Compound  Symmetry  Functional  Result
HfCoNi2  P4/mmm  r²SCAN  absorptive part ε_2 of the interband dielectric function averaged from 800 to 2500 nm 22
CrMn2Ru  Fm-3m  r²SCAN  Cr atomic magnetic moment μ(Cr) -3.09 μ_B; Mn atomic magnetic moment μ(Mn) 3.56 μ_B; Ru atomic magnetic moment μ(Ru) 0.34 μ_B
Ca6Si2ON  Fm-3m  r²SCAN  principal component of the electric field gradient at the nitrogen site 0.00 ×10²¹ V/m²
MnAl2Se3S  P1  r²SCAN  bulk modulus B 41 GPa
C5H5BF4KNO  Pbcm  r²SCAN+rVV10  2p orbital population per F atom (occupied states) 5.5; F 2p-band center vs. VBM (occupied states) -4.35 eV
La2AgInSe5  Cmc21  r²SCAN+rVV10  electron band mass 0.35 m0
ZrTiFe2  P4/mmm  r²SCAN  colour parameter L* 76; CIE 1976 a* coordinate 1; CIE 1976 b* coordinate -1; C* value in CIELAB color space 1
HfPdGa  P-62c  r²SCAN  DOS at the Fermi level 0.34 per eV per atom
CsRbH2  P4/mmm  r²SCAN+rVV10  ΔE_f -0.27 eV/atom
Sr2Rh4Sn3Bi  P-4m2  r²SCAN  mean atoms-in-molecules (AIM) charge on Sr 1.43 e; mean atoms-in-molecules (AIM) charge on Rh -0.90 e; mean atoms-in-molecules (AIM) charge on Sn 0.23 e; mean atoms-in-molecules (AIM) charge on Bi 0.08 e
Tl2PdBr3Cl  Amm2  r²SCAN with spin–orbit coupling  VB spin splitting 0.00 meV; spin-orbit-induced spin splitting in the conduction band 0.00 meV
Y2Cr4Zn3C3  C2/c  r²SCAN  average atomic basin volume of yttrium from Bader analysis 14.2 Å^3; average atomic basin volume of chromium from Bader analysis 11.0 Å^3; average atomic basin volume of zinc from Bader analysis 18.7 Å^3; average atomic basin volume of carbon from Bader analysis 11.8 Å^3
PdAl3  Pnma  r²SCAN  volume-normalised absorption cross-section of a small spherical particle in water over 400–700 nm 11 μm²/μm³; volume-normalised absorption cross-section of a small spherical particle in water over 700–1350 nm 5.3 μm²/μm³
K3YAc2S6  C2/m  r²SCAN+rVV10  calculated direct band gap with SOC 3.11 eV
Hf2P  Pnnm  r²SCAN  hafnium 5d density of states at the Fermi energy per eV per hafnium atom 0.68; phosphorus 3p density of states at the Fermi energy per eV per phosphorus atom 0.067
Cu2InF8  C2/m  r²SCAN  magnitude of C_Q(In) 147 MHz; max. NQR freq. (In) 24.3 MHz